DFT results

CH3CH(CH3)C(CH3)CH3(a) → CH3C(CH3)C(CH3)CH3(a) + H(a) on the Ru(10-15) facet
functional: r2SCAN+rVV10//rev-vdW-DF2
remark: not checked against measurements
surface reaction energy ΔE, each adsorbate in its own cell: -0.79 eV